Calculated properties

r²SCAN+U predicts that rhombohedral CaPuBr6 (R-3, #148) has an E_form of -1.8 eV per atom.